Calculations on an O vacancy with 2 added F atoms near the amorphous Al₂O₃/bixbyite In₂O₃(001) interface (depth into In₂O₃ (bixbyite) from interface 1: 7.3 Å) with r2SCAN meta-GGA (remark: one site in one model; not checked against measurements) yield a ΔE_pass (vs. molecular F₂, EF at bixbyite In₂O₃ midgap, negative if exothermic) of -5.91 eV and a passivation reaction energy (negative if exothermic) from 2 HF, releasing H2 (Fermi level at mid-gap of bixbyite In2O3) of -0.28 eV. Calculations on V_O–2F complex near the interface of a-HfO₂ on a-InGaZn₄O₇ (distance from interface 2 into the amorphous InGaZn₄O₇: 0.9 Å) with r2SCAN meta-GGA (remark: one site in one model; not checked against measurements) yield a ΔE of the passivation reaction with F₂ molecules as reference, EF = midgap of a-InGaZn₄O₇ (ΔE < 0 exothermic) of -7.88 eV and a ΔE for passivation by 2 HF with H₂ released, negative if exothermic, EF at mid-gap of a-InGaZn₄O₇ of -2.24 eV. Calculations on V_O–2F complex near the interface of a-HfO₂ on a-In₃GaZn₂O₈ (distance from interface 1 into the amorphous In₃GaZn₂O₈: 2.9 Å) with HISS (remark: one site in one model; includes a wider rearrangement of the stack; a lower structure may be missing; not checked against measurements) yield a ΔE of the passivation reaction with F₂ molecules as reference, EF = midgap of a-In₃GaZn₂O₈ (ΔE < 0 exothermic) of -5.54 eV and a ΔE for passivation by 2 HF with H₂ released, negative if exothermic, EF at mid-gap of a-In₃GaZn₂O₈ of 0.54 eV. Calculations on a Si dangling bond (backed by two Si and one O) with added F near the interface of SiO2 on Si(001) (model 3) (at a depth of 0.8 Å in the Si from interface 2) with r2SCAN meta-GGA (remark: one site in one model; the site was built around H, so may be tight; a lower structure may be missing; not checked against measurements) yield a ΔE_rxn for passivation (ref. molecular F₂, EF at Si midgap, neg. = exothermic) of -4.99 eV and a defect passivation energy with HF as the reactant and 1/2 H₂ as the byproduct (Fermi energy at the center of the silicon bandgap, negative if exothermic) of -2.17 eV. With HISS, we obtain for V_O–2F complex near the interface of a-Al₂O₃ on a-InGaZn₄O₇ (distance from interface 1 into the amorphous InGaZn₄O₇: 1.0 Å) (remark: one site in one model; a lower structure may be missing; not checked against measurements) a ΔE of the passivation reaction with F₂ molecules as reference, EF = midgap of a-InGaZn₄O₇ (ΔE < 0 exothermic) of -5.48 eV and a ΔE for passivation by 2 HF with H₂ released, negative if exothermic, EF at mid-gap of a-InGaZn₄O₇ of 0.60 eV. Calculations on defect complex of an oxygen vacancy and an added fluorine atom near the a-Al₂O₃/a-In₃GaZn₂O₈ heterointerface (distance from interface 1 into the amorphous Al₂O₃: 5.2 Å) with HSE06 hybrid DFT (remark: one site in one model; a nearby site is lower; a lower state of another sort isn't counted; a lower structure may be missing; not checked against measurements) yield a ΔE of the passivation reaction with F₂ molecules as reference, EF = midgap of a-In₃GaZn₂O₈ (ΔE < 0 exothermic) of -3.64 eV and a reaction energy for passivating the defect with HF and liberating 1/2 H₂, Fermi level at the middle of the amorphous In₃GaZn₂O₈ band gap (exothermic negative) of -0.74 eV. Calculations on V_O–2F complex near the interface of a-SiO₂ on a-InGaZnO₄ (distance from interface 2 into the amorphous InGaZnO₄: 2.2 Å) with HSE06 hybrid DFT (remark: one site in one model; the defect moves or rebonds away from this site; an unsure charge correction; a lower structure may be missing; not checked against measurements) yield a ΔE of the passivation reaction with F₂ molecules as reference, EF = midgap of a-InGaZnO₄ (ΔE < 0 exothermic) of -4.54 eV and a ΔE for passivation by 2 HF with H₂ released, negative if exothermic, EF at mid-gap of a-InGaZnO₄ of 1.27 eV. With HISS, we obtain for defect complex of an oxygen vacancy and an added fluorine atom near the a-HfO₂/a-InGa₃Zn₂O₈ heterointerface (distance from interface 1 into the amorphous InGa₃Zn₂O₈: 1.4 Å) (remark: one site in one model; includes a wider rearrangement of the stack; a lower structure may be missing; not checked against measurements) a ΔE of the passivation reaction with F₂ molecules as reference, EF = midgap of a-InGa₃Zn₂O₈ (ΔE < 0 exothermic) of -2.21 eV and a reaction energy for passivating the defect with HF and liberating 1/2 H₂, Fermi level at the middle of the amorphous InGa₃Zn₂O₈ band gap (exothermic negative) of 0.83 eV. Calculations on near-interface Sn_Ga plus F in an a-Al₂O₃/a-InGaZnO₄ stack (distance from interface 1 into the amorphous InGaZnO₄: 6.9 Å) with HISS (remark: one site in one model; includes a wider rearrangement of the stack; not checked against measurements) yield a ΔE of the passivation reaction with F₂ molecules as reference, EF = midgap of a-InGaZnO₄ (ΔE < 0 exothermic) of -1.86 eV and a reaction energy for passivating the defect with HF and liberating 1/2 H₂, Fermi level at the middle of the amorphous InGaZnO₄ band gap (exothermic negative) of 1.18 eV. Calculations on a silicon dangling bond (three carbon neighbors) with added fluorine near the interface between SiO₂ and the polar faces of 4H-SiC (0.8 Å from the SiO₂/4H-SiC(0001) Si-face interface (interface 1), on the 4H-SiC side) with r2SCAN meta-GGA (remark: one site in one model; the site was built around H, so may be tight; a lower structure may be missing; not checked against measurements) yield a passivation energy (negative if exothermic) relative to molecular F₂, for EF at the 4H-SiC mid-gap of -5.21 eV and a passivation reaction energy (negative if exothermic) from HF, releasing 1/2 H2 (Fermi level at mid-gap of 4H-SiC) of -2.39 eV. Calculations on V_O–2F complex near the interface of a-HfO₂ on a-In₂O₃ (distance from interface 1 into the amorphous In₂O₃: 1.3 Å) with r2SCAN meta-GGA (remark: one site in one model; a nearby site is lower; a lower state of another sort isn't counted; a lower structure may be missing; not checked against measurements) yield a ΔE of the passivation reaction with F₂ molecules as reference, EF = midgap of a-In₂O₃ (ΔE < 0 exothermic) of -5.26 eV and a ΔE for passivation by 2 HF with H₂ released, negative if exothermic, EF at mid-gap of a-In₂O₃ of 0.38 eV. Calculations on a Si dangling bond (backed by three Si, a model of the Pb1 centre) with added F near the interface of Si4O5N2 on Si(001) (1.1 Å into the Si from interface 2) with r2SCAN meta-GGA (remark: one site in one model; the site was built around H, so may be tight; a lower structure may be missing; not checked against measurements) yield a ΔE_rxn for passivation (ref. molecular F₂, EF at Si midgap, neg. = exothermic) of -4.63 eV and a defect passivation energy with HF as the reactant and 1/2 H₂ as the byproduct (Fermi energy at the center of the silicon bandgap, negative if exothermic) of -1.81 eV. Calculations on a Si dangling bond (backed by two Si and one O) with added F near the interface of HfO2/SiO2 on Si(001) (depth 0.6 Å in the Si, upper (001) face against SiO₂, interface 1) with r2SCAN meta-GGA (remark: one site in one model; the site was built around H, so may be tight; a lower structure may be missing; not checked against measurements) yield a ΔE_rxn for passivation (ref. molecular F₂, EF at Si midgap, neg. = exothermic) of -5.28 eV and a defect passivation energy with HF as the reactant and 1/2 H₂ as the byproduct (Fermi energy at the center of the silicon bandgap, negative if exothermic) of -2.47 eV.